First-principles data

[r²SCAN, of the electrons alone, at long wavelengths] AgK₂Sb [Cmcm]: birefringence = 0.533, refractive index = 2.560
[r²SCAN+D4] YSbTe₄ [P4mm]: volume = 30.3 Å³/atom
[r²SCAN+rVV10] Na3BP2 [P21/c]: density = 1.75 g/cm³, energy above competing phases = 26 meV/atom, cohesive energy = 3.25 eV/atom [experimental value: density 1.696 g/cm³ (monoclinic, single crystal, X-ray density)]
[r2SCAN meta-GGA] LiCdBSe3 [Cc]: density = 4.33 g/cm³, energy above competing phases = 55 meV/atom, cohesive energy = 3.39 eV/atom
[r2SCAN meta-GGA] ScGeH [Cmcm]: density = 4.98 g/cm³, cohesive energy = 4.05 eV/atom, states at Fermi level = 0.231 per eV per atom
[r²SCAN+rVV10] RbCuAu2 [P6/mmm]: density = 8.31 g/cm³, energy above competing phases = 150 meV/atom, cohesive energy = 3.20 eV/atom, states at Fermi level = 0.30 per eV per atom
[r²SCAN+rVV10] mercury(II) metavanadate (HgV₂O₆) [P-1]: formation energy = -2.07 eV/atom
[r2SCAN meta-GGA] Th₅Pb₂O₁₂ [I4/mmm]: electronic permittivity = 4.91
[r2SCAN meta-GGA] ZrVO₇P [R-3]: electronic permittivity = 3.42, lowest optical vibration = 29 cm⁻¹, highest vibration at Γ, with the longitudinal shift = 1228 cm⁻¹, largest principal Born charge of Zr = 7.57 e, largest principal refractive index = 1.85
[HSE06 hybrid DFT] CaRaGe [P4/nmm]: calculated band gap = 0.44 eV
[r2SCAN meta-GGA] CuYC [P6₃/mmc]: formation energy = -0.06 eV/atom
[r²SCAN+rVV10] alpha-tellurium monoiodide: magnetic moment = 0.00 μB/atom
[r²SCAN, for one domain at 0 K] BaTeF₆ [Fdd2]: size of the longitudinal piezoelectric coefficient d along c = 18.3 pC/N
[r2SCAN meta-GGA] Al₂MgSi₂ [P-3m1]: density = 2.35 g/cm³, energy above competing phases = 39 meV/atom, cohesive energy = 3.67 eV/atom, states at Fermi level = 0.13 per eV per atom
[DFT (PBEsol)] MgCu2-type lanthanum dialuminide: magnetic moment = 0.00 μB/atom
[r²SCAN+rVV10] Y₄Nb₃O₁₆As [P2]: magnetic moment = 0.00 μB/atom
[r2SCAN meta-GGA] Ag₆BaAs₂ [P4/mmm]: plasma energy in r2SCAN = 4.45 eV, resistivity at 300 K of a square wire 8 nm wide in r2SCAN = 48.0 μΩ cm, phonon-limited resistivity at 77 K by Ziman's formula in r2SCAN = 8.49 μΩ cm, rise of the phonon-limited resistivity with temperature at 300 K in r2SCAN = 0.339 % per K, Drude lifetime of the electrons at 300 K in r2SCAN = 6.7 fs, ratio of the highest to the lowest resistivity by direction in r2SCAN = 1.03
[r²SCAN, of the electrons alone, at long wavelengths] Pb₂LiNaTe₃ [R3m]: refractive index = 3.192, birefringence = 0.611
[PBEsol, from the optical spectrum] Sn₂InCa [P4/mmm], wavelength: 633, thickness: 10: plasma energy of the free electrons = 7.45 eV
[r²SCAN+rVV10] ScZnKSe₃ [P2₁/m]: magnetic moment = 0.00 μB/atom
[r2SCAN meta-GGA] Mg2Pd5Hg2Zn [P4/mmm]: volume = 16.0 Å³/atom
[r2SCAN meta-GGA] ZrHf₂S₆ [C2/m]: density = 4.99 g/cm³, energy above competing phases = 0 meV/atom, cohesive energy = 5.82 eV/atom
[r2SCAN meta-GGA] Te₂ICl [C2/m]: electron effective mass = 0.32 m_e
[r2SCAN meta-GGA] Al₃Ga₃Sr₄O₁₂Te [P-43n]: density = 3.71 g/cm³, energy above competing phases = 22 meV/atom, cohesive energy = 5.53 eV/atom